First-principles data

Crystal; Symmetry; Method; Unit-cell edge length a [angstrom]; b-axis lattice constant [angstrom]; Unit-cell parameter c [angstrom]
Ti3S; Cmcm; r2SCAN; 3.346; 9.341; 7.681